Calculated properties

Compound; Space group; Method; Remark; Highest Γ-point phonon frequency [cm-1]
ordered SmAgZn0.5Hg0.5Ga2; C222; PET-OMat-S (machine-learned potential); without LO-TO splitting; 245